Calculated properties

According to one-shot HSE06 on r²SCAN+rVV10 orbitals and geometries, a freestanding anatase (I41/amd) TiO$_2$ (101) slab with 6 cation layers (2×1 cell, bare, doped with 2 Gd for Ti and 1 O vacancy per 39 Å² cell, dopants in the second cation layer) (remark: not checked against measurements) has a solution energy (taking up bixbyite Gd2O3 and giving off rutile TiO2) of 0.834 eV per Gd.
At the one-shot HSE06 on r²SCAN+rVV10 orbitals and geometries level, a vacuum-separated ZrO$_2$ (101) slab containing 6 cation planes and constructed from the tetragonal structure (space group P42/nmc) (indexed on a 3.6 × 3.6 × 5.2 Å cell, with 2 H2O taken up on each face, doped with 2 Gd for Zr and 1 O vacancy per 45 Å² cell, dopants in the second cation layer) (remark: not checked against measurements; includes a lasting rearrangement of the host) shows a dissolution energy of bixbyite Gd$_2$O$_3$ with displaced host cations forming monoclinic ZrO$_2$ of -0.379 eV per Gd.
At the one-shot HSE06 on r²SCAN+rVV10 orbitals and geometries level, a freestanding (111)-oriented monoclinic HfO$_2$ (P21/c) thin film with a thickness of 6 cation layers (bare, doped with 2 Gd for Hf and 1 O vacancy per 49 Å² cell, dopants in the second cation layer) (remark: not checked against measurements) shows a dissolution energy of bixbyite Gd$_2$O$_3$ with displaced host cations forming monoclinic HfO$_2$ of 0.083 eV per Gd.
According to PBEsol on r²SCAN+rVV10 geometries, a freestanding (001)-oriented monoclinic Hf$_{0.5}$Zr$_{0.5}$O$_2$ (P21/c) thin film with a thickness of 6 cation layers (Hf and Zr in alternate planes, 2×1 cell, bare, doped with 2 Gd for Hf and 1 O vacancy per 53 Å² cell, dopants in the outermost cation layer at the face with the lower vacuum level before doping) (remark: not checked against measurements) has a dissolution energy of bixbyite Gd$_2$O$_3$ with displaced host cations forming monoclinic HfO$_2$ of -0.299 eV per Gd and a doping-induced change in the vacuum-level step (face with the higher undoped vacuum level minus face with the lower) of 0.73 eV.
At the r²SCAN+rVV10 level, a substrate-free cubic CeO$_2$ film (Fm-3m fluorite phase, (111) orientation, 6 cation layers) (1×2 cell, bare, doped with 2 Gd for Ce and 1 O vacancy per 102 Å² cell, dopants in the middle layers) (remark: not checked against measurements) shows a solution energy (taking up bixbyite Gd2O3 and giving off fluorite CeO2) of 0.300 eV per Gd and a magnitude of the dopant-induced change in the vacuum potential step across the slab of 0.12 eV.